According to r²SCAN+rVV10, a free-standing (110) slab of polar orthorhombic (Pca21) ZrO2 with 8 cation layers (polar axis along [001], (1×2) surface cell, no adsorbates) (remark: the same calculation in HSE06 missed its lab check; the k-mesh can miss a band edge) has an ionisation energy (from the bulk band edge, mean of both faces) of 6.11 eV.
At the one-shot HSE06 on r²SCAN+rVV10 orbitals and geometries level, an M-phase (P21/c) Hf0.5Zr0.5O2 (-101) film with 8 layers of metal ions and vacuum on both sides (alternating Hf and Zr planes, -3% biaxial strain, clean surfaces) (remark: this method missed its lab check; the k-mesh can miss a band edge) shows an ionisation energy (from the bulk band edge, mean of both faces) of 7.60 eV.
At the one-shot HSE06 on r²SCAN+rVV10 orbitals and geometries level, an isolated slab with 7 metal-atom layers built from bulk non-polar Pbcn HfO2 in the (101) orientation (indices defined for lattice constants 4.9, 5.7, 5.2 Å, nothing adsorbed) (remark: this method missed its lab check; the k-mesh can miss a band edge) shows an ionisation energy (from the bulk band edge, face with the higher vacuum level) of 7.87 eV and an ionisation energy (from the bulk band edge, face with the lower vacuum level) of 7.56 eV.
At the r²SCAN+rVV10 level, an unsupported 10-cation-layer slab model of the rutile (P42/mnm) TiO2 (001) surface (2×2 surface unit cell, area 84 Å², NH3 adsorbed on both sides, 4 on each) (remark: the same calculation in HSE06 missed its lab check; sensitive to the arrangement of H; the k-mesh can miss a band edge) shows an ionisation energy (from the bulk band edge, mean of both faces) of 3.98 eV.
At the r²SCAN+rVV10 level, free-standing wz-GaN(0001) (bulk space group P6_3mc, thickness of 2 cation layers) ((2×2) cell, OH⁻(ads) on the (+) face, H⁺(ads) on the (−) face, 3 of each per 35 Å²) (remark: not checked against measurements; sensitive to the arrangement of H; the k-mesh can miss a band edge) shows an ionisation energy (polarization's positive face) of 6.74 eV, an ionisation energy (polarization's negative face) of 4.41 eV, an electron affinity (polarization's positive face) of 4.31 eV, an electron affinity (polarization's negative face) of 1.98 eV and a calculated band gap (counting any surface states) of 2.4 eV.
According to one-shot HSE06 on r²SCAN+rVV10 orbitals and geometries, a free-standing (001) slab of polar orthorhombic (Pca21) Hf0.5Zr0.5O2 with 6 cation layers (polar axis c, Hf and Zr in alternate planes, 1×2 cell, with 2 × (OH⁻ added on the positive face and H⁺ added on the negative face), doped with 1 Si for Hf per 53 Å² cell, dopants in the middle layers) (remark: not checked against measurements; the doped film is only metastable; sensitive to the arrangement of H; the k-mesh can miss a band edge) has an ionisation energy (polarization's positive face) of 7.77 eV, an ionisation energy (polarization's negative face) of 5.70 eV, an electron affinity (polarization's positive face) of 3.45 eV, an electron affinity (polarization's negative face) of 1.38 eV and a calculated band gap (counting any surface states) of 4.3 eV.